Computed values

PBEsol gives CdHgSTe in P3m1, trigonal a volume of 29.7 Å³ per atom.

PET-OMat-S (machine-learned potential) predicts that NbPt2Al3 in Pmc2_1, orthorhombic has an energy of formation of -0.66 eV per atom.

PBEsol gives Cd3S2Se in P2/m, monoclinic ((001) biaxial strain, ε = -0.8%) a density of states within about 0.4 eV of the Fermi level of 0.111 states/eV per atom, an energy relative to the unstrained cell of 1.041 meV/atom and a mean in-plane stress, positive in tension of -1.002 GPa.

PBE predicts that AuAlO2 in R-3m, rhombohedral has a volume of 11.3 Å³ per atom.

LDA gives NbP in P6_3/mmc, hexagonal (starting model isostructural with NiAs) a density of states within about 0.2 eV of the Fermi level of 0.422 states/eV per atom and an energy relative to the I41md structure of 55.60 meV/atom.

HSE06@PBE gives PbAg2O2 in I41/amd a calculated band gap of 1.89 eV.

PBE predicts that Pt8GeSi7 in Cm (+1% biaxial strain in the (010) plane, other dimensions held) has a mean distance to the nearest neighbour of 2.456 Å, a shortest distance from Ge to its first shell of neighbours of 2.543 Å and a longest distance from Ge to its first shell of neighbours of 2.962 Å.

PBE gives AuCuSn2 in P3m1, trigonal ((0001) biaxial strain, ε = -2.4%) a density of states within about 0.4 eV of the Fermi level of 0.344 states/eV per atom and a mean in-plane stress, positive in tension of -3.716 GPa.

PBE gives ScAu2FeO4 in C2/m (+1% biaxial strain in the (001) plane) a net moment of 0.00 μB per atom.

GFN1-xTB (tight binding) predicts that InGa2As3 in P3m1 has a shear modulus (Hill average) of 23.45 GPa, a Young's modulus (Hill average) of 62.14 GPa, an elastic constant C11 of 92.27 GPa, an elastic constant C12 of 42.10 GPa, an elastic constant C13 of 39.42 GPa and an elastic constant C33 of 107.2 GPa.

PBEsol predicts that ordered Sn0.125Si0.375Ge0.5 in P3m1, trigonal ((11-20) biaxial strain, ε = +1%) has a density of states within about 0.2 eV of the Fermi level of 0.049 states/eV per atom, an energy relative to the unstrained cell of 2.098 meV/atom and a mean in-plane stress, positive in tension of 1.524 GPa.

r2SCAN gives Ag2Cu3Se4 in P-43m, cubic ((001) biaxial strain, ε = +1.6%) (remark: doubtful) a density of states within about 0.2 eV of the Fermi level of 0.736 states/eV per atom.

PET-OMAD-S (machine-learned potential) predicts that Cd3HgTe4 in P-43m (at 4 GPa) has a volume of 31.7 Å³ per atom.

PBEsol predicts that a sheet of VSnSe3S has a net moment of 0.09 μB per atom.

optB88-vdW predicts that PbSi2C3 in P3m1 (remark: doubtful: it includes the strain energy of another functional's geometry) has an energy of formation of 0.53 eV per atom.

GFN1-xTB (tight binding) predicts that GeSi2N4 in R3m (+2.4% uniaxial strain along [1-100], other dimensions held) (remark: doubtful) has a hole mass (harmonic mean over directions) of 3.010 m_e.

PBE predicts that TiW in Cmmm (remark: without LO-TO splitting) has a top optical phonon of 231 cm⁻¹.

PBE predicts that GePb3C3Sn in Pm has a volume of 22.5 Å³ per atom.

MS2 predicts that ordered W0.5Mo0.5O2 in P-6m2, hexagonal has a calculated smallest direct gap of 1.358 eV.

PBEsol gives La2FeAlO6 in P4/mmm, tetragonal (P = 10 GPa) a lattice constant a of 3.724 Å, a lattice constant c of 7.491 Å, a density of 7.300 g/cm³, a mean distance to the nearest neighbour of 2.012 Å, a shortest distance from Al to its first shell of neighbours of 1.849 Å and a longest distance from Al to its first shell of neighbours of 1.862 Å.

PBE predicts that CuPt-ordered Ga0.5Al0.5As has a volume of 23.7 Å³ per atom.

RPBE+D3 gives LaLi2In in Fm-3m, cubic (remark: without LO-TO splitting) a top optical phonon of 299 cm⁻¹.

EAM (force field) predicts that α-Ti in P63/mmc (+0.75% uniaxial strain along [0001]) (remark: without LO-TO splitting) has a top optical phonon of 310 cm⁻¹.

MEAM (force field) gives Co3Pd in Imm2, orthorhombic ((010) biaxial strain, ε = -1.2%) a volume of 12.2 Å³ per atom.